First-principles data

[LDA] monoclinic (P21/c) ZrO2 with Ca on 3.12% of the cation sites and compensating vacancies on 1.56% of the O sites, clamped to the polar phase's (111) plane at +1% biaxial strain, in its own lowest orientation, one quasi-random Zr31CaO63 cell (remark: not checked against measurements): mean static permittivity (at fixed strain) = 20.5, static permittivity normal to the film (at fixed strain, with its long axis at about 55° to the film's normal, its twofold axis at about 55° to the film's normal and the normal within its obtuse angle) = 21.7, mean optical permittivity = 5.41, lowest principal static permittivity (at fixed strain) = 18.5, middle principal static permittivity (at fixed strain) = 20.8, highest principal static permittivity (at fixed strain) = 22.3
[TASK on r²SCAN geometries] heavily P-doped 4H-SiC (P6_3mc) with 2.78% substitution on the C sublattice (1.3×10²¹ cm⁻³), periodic supercell, dopant charge state q = 0, h site next to 4 Si, undoped r2SCAN cell parameters, site point group 3m, SOC not included (remark: not checked against measurements; another form is close in energy, and other methods may prefer it): number of free electrons per dopant = 1
[HSE06 on r²SCAN geometries] amorphous InGaZnO4, Zn atom (bonded to 4 O; 2.59 Å from the defect) at interstitial H (charge -1; as a hydroxyl; nearest metals In at 2.6 Å, Zn at 2.6 Å, Ga at 2.7 Å, Ga at 2.8 Å and In at 3.0 Å) (remark: such values missed their lab check; a learned potential made the glass; metals trap two of the electrons, and in HSE06 such forms are almost never as stable as charge +1; includes a lasting rearrangement of the glass): quadrupole coupling C_Q of ⁶⁷Zn = 14.5 MHz
[r²SCAN] interstitial H in amorphous In-Ga-Zn oxide (In:Ga:Zn = 2:2:1), charge -1, with H bonded to Ga at 1.82 Å, In at 1.86 Å, and 2.20 Å from the nearest O (remark: a learned potential made the glass; this method's wavenumbers just missed their lab check): highest harmonic wavenumber of H = 1440 cm-1, Bader charge of H = -0.43 e
[r²SCAN+rVV10] clean Ru(0001), reaction Ru(tmm)(CO)3 → C7H5O3Ru* + H* (by C-H scission; Ru(tmm)(CO)3 = tricarbonyl(trimethylenemethane)ruthenium) at a full inhibitor layer of CF3COOH (bound by CF3COOH → C2O2F3* + ½ H2; 6.3 per nm²), cell footprint 1.57 nm² (remark: not checked against measurements; a surface atom is drawn up, over an unknown barrier; from a constrained structure, not a true saddle; the inhibitors move aside, over an unknown barrier): transition-state energy (relative to the separated reactants) = 6.59 eV, activation barrier (from the adsorbed state) = 6.95 eV, shift of the transition-state energy by the inhibitor (inhibited less uninhibited surface, each at its best site) = 10.22 eV
[r²SCAN + Landauer transport] the Al-terminated θ-CuAl2(110) / 4 atomic planes of bcc Ta(110) / Al-terminated θ-CuAl2(110) junction, listed from the bottom up, matched at 4:10:4 surface cells, strained by up to 1.8%, each crystal's close-packed rows turned from the last one's by 3° then 3° (remark: this method missed its lab check on sharp joins of pure metals; an idealized interface; a layer is distorted or partly rebuilt; may not be converged; a lower structure may exist): specific resistance = 2.02 fΩ m², mean electron reflection probability = 64.3 %, Landauer conductance per area = 0.3185 ×10¹⁵ S/m²
[r²SCAN with HSE06 band edges] rutile TiO2, substitutional antimony impurity at the titanium site, growth conditions chosen to minimise the dopant's formation energy, chemical potentials of -0.57 eV (Sb) and -6.03 eV (Ti) referenced to the elements (remark: not checked against measurements): formation energy with Fermi level at valence band top (charge +1) = -2.41 eV, formation energy with Fermi level in mid gap = -0.72 eV
[HISS] interstitial hydrogen in amorphous indium zinc oxide (In:Zn = 1:5), Fermi energy at E_C, chemical potential set by ½H2 (remark: a learned potential made the glass; not checked against measurements): standard deviation over sites of the formation energy (charge +1) = 0.21 eV, standard deviation over sites of the formation energy (charge -1, counting only the hydride at -1) = 0.42 eV
[RPBE-D3//r²SCAN+rVV10] imidazole adsorbed on amorphous HfO2 with 6.7 OH per nm², undissociated, 0.84 molecules/nm² (remark: not checked against measurements; one small patch, and a learned potential made the glass): adsorption energy (negative if bound) = -1.36 eV
[scalar-relativistic ωB97M-V] isolated Li⁰–F⁰ atom pair, lowest electronic state found, relative to the separated-atom limit (remark: not checked against measurements): interaction energy (0.05 Å apart) = 5698.4 eV, interaction energy (0.07 Å apart) = 3667.3 eV, interaction energy (0.1 Å apart) = 2223.5 eV, interaction energy (0.125 Å apart) = 1583.5 eV, interaction energy (0.15 Å apart) = 1173.2 eV, interaction energy (0.2 Å apart) = 691.0 eV
[PBEsol on r²SCAN geometries] monoclinic HfO2(010) between TiN(001) electrodes with 3.7 more O per nm², O vacancy (2.0 Å into the monoclinic HfO2(010) from the electrode's outer plane; nearest its centre are Hf at 2.3 Å, Ti at 2.3 Å and Hf at 2.4 Å) in a stack (remark: atoms' shifts narrowly missed their lab check; one small model of the interface; a lower structure may be missing): initial-state N 1s binding-energy shift caused by the defect (one atom 2.8 Å from the defect's centre, the lower in value of 2 sorts there) = 0.10 eV, initial-state N 1s binding-energy shift caused by the defect (one atom 2.8 Å from the defect's centre, the higher in value of 2 sorts there) = 0.20 eV, initial-state O 1s binding-energy shift caused by the defect (one atom 2.8 Å from the defect's centre) = 0.23 eV, initial-state Hf 4f binding-energy shift caused by the defect (one atom 3.0 Å from the defect's centre) = -0.14 eV, initial-state O 1s binding-energy shift caused by the defect (mean over 2 atoms 3.1 Å from the defect's centre) = 0.13 eV, initial-state N 1s binding-energy shift caused by the defect (one atom 3.2 Å from the defect's centre, the lower in value of 2 sorts there) = -0.01 eV
[PBEsol on rescaled r²SCAN geometries] Mo [Im-3m, no. 229], unsupported 1.1-nm-thick nanosheet with (100) faces, made, thickness of 7 atomic planes (remark: functionals differ widely on its moments): largest atomic magnetic moment = 0.00 μB
[ωB97M-V//ωB97X-D3(BJ)] gaseous AlMe2(NEt2), name: (diethylamido)dimethylaluminium (remark: the ion is at best metastable): share of the extra electron's orbital in the relaxed anion that lies outside the free atoms' occupied shells = 19 %, root-mean-square radius of the extra electron's orbital in the relaxed anion = 2.8 Å
[r²SCAN] V_O–H complex near the a-Al2O3/a-InGaZnO4 interface, depth in a-InGaZnO4 = 6.6 Å, relative to interface 2 (remark: one site in one model; a metastable level in HSE06; the glass itself may hold the carrier; the passivant doesn't stay bonded at the defect; includes a wider rearrangement of the stack; the same calculation in HSE06 missed its lab check): transition level above valence band of amorphous InGaZnO4 (+2/+1) = 0.78 eV
[PBEsol] charge-compensated Al/Ge co-doped polar orthorhombic Hf0.5Zr0.5O2 (Pca2_1) with Al on 6.25% and Ge on 3.12% of cation sites and vacancies on 1.56% of O sites, σ = 0, Zr15Hf14Al2GeO63 SQS (one configuration), homogeneous P reversal through P4_2/nmc (remark: not checked against measurements; the tetragonal structure is distorted): switching barrier = 52.3 meV per formula unit, energy of the reversed state relative to the start, with the dopants left in place = 44.3 meV per formula unit, spontaneous polarization (half the charge switched along c) = 40.7 μC/cm²
[optB88-vdW//rev-vdW-DF2] CH2C(CH)CH2(ads) → CH2C(C)CH2(ads) + H(ads) on ε-TaN(10-11) (N termination) (remark: not checked against measurements): reaction energy (each species adsorbed separately) = -0.28 eV
[r²SCAN] HfO2 (polar orthorhombic, No. 29) doped with Nb on 3.12% of cation sites and N on 1.56% of anion sites, zero stress, one Hf31NbO63N SQS supercell, coherent switching, oxygen moving across the cation planes, Pbcm pathway (remark: the same calculation in r2SCAN+rVV10 missed its lab check; real films switch at far lower fields): intrinsic coercive field from the path's steepest slope (forward) = 20.2 MV/cm, intrinsic coercive field from the path's steepest slope (backward) = 19.9 MV/cm
[RPBE//rev-vdW-DF2] the reaction SiHN(C(CH3)(NCH(CH3)2))(CH(CH3)2)* → iPr-amd* + SiH* on Si-terminated CoSi2(111), iPr-amd: N,N'-diisopropylacetamidinate (remark: not checked against measurements): reaction energy (each species adsorbed separately) = 0.10 eV
[HSE06 on r²SCAN geometries] non-crystalline Ga-Zn oxide of metal composition Ga:Zn = 1:2, O atom (bonded to 1 Ga and 2 Zn; 3.03 Å from the defect) at an O vacancy (charge 0; the missing O was bonded to 2 Ga and 2 Zn; nearest metals Ga at 1.6 Å, Ga at 1.7 Å, Zn at 2.6 Å, Zn at 2.8 Å and Zn at 3.3 Å) (remark: such values missed their lab check; a learned potential made the glass; includes a lasting rearrangement of the glass): quadrupole coupling C_Q of ¹⁷O = 4.72 MHz
[HSE06 on r²SCAN geometries (VASP)] InP [F-43m, no. 216], As_P at the (111) intrinsic stacking fault, 0 charge state, referenced to the corresponding site in the bulk (remark: not checked against measurements): site energy (0.4 Å from the fault's middle towards the anion face, in hexagonal stacking) = 0.001 eV, site energy (3.0 Å from the fault's middle towards the cation face, in hexagonal stacking) = 0.000 eV
[RPBE//r²SCAN+rVV10] clean Si(111)-2×2 with adatoms, neutral P atom on Si's site, 1.54 nm² cell (remark: r2SCAN+rVV10 missed its lab check): segregation energy from the sixth atomic layer to an adatom's place (negative if favourable) = -0.25 eV, segregation energy from the sixth atomic layer to the top atomic layer (a site that bears an adatom) (negative if favourable) = -0.37 eV, segregation energy from the sixth atomic layer to the top atomic layer (a threefold site) (negative if favourable) = -1.18 eV, segregation energy from the sixth atomic layer to the second atomic layer (negative if favourable) = -0.43 eV, segregation energy from the sixth atomic layer to the third atomic layer (negative if favourable) = -0.35 eV
[CCSD(T)//ωB97X-D3(BJ)] gas-phase dissociative ionization e⁻ + AsH(NMe2) → AsH + NMe2⁺ + 2 e⁻ (remark: not checked against measurements; a ground state's spin is unsure; the ion is taken intact, though it has a lower isomer): thermochemical threshold energy at 0 K = 11.27 eV
[PW6B95-D3(BJ)//ωB97X-D3(BJ)] an intermediate of the gas-phase reaction Hf(CH3O)3Cp + HOSiH2OSiH2OH → Hf(OSiH2OSiH2OH)(CH3O)3 + CpH, singlet, whose only reacting bonds are the old H-O and the new Hf-O and the new H-C; path: direct proton transfer from the second OH; second reactant: a molecular model of a pair of neighbouring silanols; surface modeled: silica (remark: not checked against measurements): enthalpy at 298 K relative to the separated reactants = -67.1 kJ/mol
[scalar-relativistic LDA] isolated Ar⁰–Bi⁰ atom pair, most stable electronic state found within the spin-unrestricted approach (remark: unlike r2SCAN's): net number of unpaired spins (0.5 Å apart) = 1
[r²SCAN with HSE06 band edges] wurtzite InN [P63mc], interstitial Al (remark: a further charge may be stable; a lower state may be missing; this method missed its lab check): highest stable charge = 3 e, lowest stable charge = 0.00 e
[LAK on r²SCAN geometries] amorphous In-Ga-Zn oxide (In:Ga:Zn = 10:1:1), O atom (bonded to 2 In and 1 Ga; to 3 In and 1 Ga without the defect; 3.80 Å from the defect) at interstitial H (charge -1; as a hydroxyl; nearest metals Zn at 2.3 Å, Ga at 2.4 Å, In at 2.6 Å, In at 2.6 Å and In at 2.9 Å) (remark: such values missed their lab check; a learned potential made the glass; it may ionize in a larger cell; metals trap two of the electrons, and in HSE06 such forms are almost never as stable as charge +1; includes a lasting rearrangement of the glass): quadrupole coupling C_Q of ¹⁷O = 5.45 MHz
[LAK] oxygen interstitial in a TaN(001)/amorphous SiO2/TaN(001) sandwich with 4.0 additional oxygen atoms per nm², 8.3 Å from the outer electrode plane, interface 1, amorphous SiO2 region, 8.0×10¹³ per cm² (remark: one site in one model; the defect moves or rebonds away from this site): charge state at the electrode's Fermi level = -2 e, number of Bader electrons that the electrode gains from the defect = -0.70, Bader charge of the O atom = -1.69 e
[r²SCAN] non-crystalline Ga-Zn oxide of metal composition Ga:Zn = 2:1, O atom (bonded to 3 Ga; 3.07 Å from the defect) at an O vacancy (charge 0; the missing O was bonded to 3 Ga; nearest metals Ga at 1.4 Å, Ga at 1.6 Å, Ga at 2.3 Å, Zn at 3.2 Å and Ga at 3.3 Å) (remark: such values missed their lab check; a learned potential made the glass): quadrupole coupling C_Q of ¹⁷O = 5.90 MHz, field-gradient asymmetry η = 0.46
[PBEsol ΔSCF on r²SCAN+rVV10 geometries] α-cristobalite SiO2(101) with 4.9 single silanols per nm², O atom (in C2H8HfInO3; bonded to H, Hf and In) of the adsorbed product of the step Hf-O-H* + InMe3 → Hf-O-InMe2* + CH4 (earlier: HfCl4 binds at O-H and loses Cl as HCl, then H2O replaces the grafted group's Cl with OH, releasing HCl (three times)), coverage 0.61 per nm² (remark: its lab check passed, but had no case like this; the product may have lower forms): core-level O 1s binding energy (from the vacuum level of the adsorbate-free surface, calibrated to one measured line) = 538.10 eV, core-level O 1s binding-energy shift (relative to the substrate's own line) = 0.16 eV
[r²SCAN on HSE06 geometries] diamond cubic Si [Fd-3m], interstitial H, charge 0, spin 1/2, about D3d symmetry, nucleus: Si with 4 Si at 2.34 to 2.36 Å, 3.55 Å from the atom with the most spin, mean of 6 alike (remark: this charge is never the stable one; probably depends on the cell's size; rough, as it's sensitive to the k-mesh; the isotropic part lacks core polarization): isotropic ²⁹Si hyperfine coupling a = -10.1 MHz, axial ²⁹Si hyperfine coupling b (A∥ = a + 2b) = 0.64 MHz
[r²SCAN molecular dynamics] bare Cu(111), one impact of a neutral 15 eV Ar atom, incident along the normal, on a line that passes 0.71 Å from Cu at the top and 1.90 Å from Cu at the top, slab at 0 K, depths below the host's highest atom, negative above it (remark: one trajectory, not a mean): depth of the projectile (at 1.3 fs) = -3.94 Å, depth of the projectile (at 8.9 fs) = -3.29 Å, depth of the projectile (at 16.6 fs) = -2.64 Å, depth of the projectile (at 24.4 fs) = -1.99 Å, depth of the projectile (at 33.1 fs) = -1.36 Å, depth of the projectile (at 35.2 fs) = -1.25 Å
[LAK on r²SCAN geometries] amorphous In-Ga-Zn oxide (In:Ga:Zn = 4:1:1), O atom (bonded to 1 In, 2 Ga and 1 Zn; 3.65 Å from the defect) at interstitial H (charge +1; as a hydroxyl; nearest metals In at 2.3 Å, In at 2.6 Å, Zn at 2.6 Å, In at 2.6 Å and In at 2.8 Å) (remark: such values missed their lab check; a learned potential made the glass): quadrupole coupling C_Q of ¹⁷O = 3.25 MHz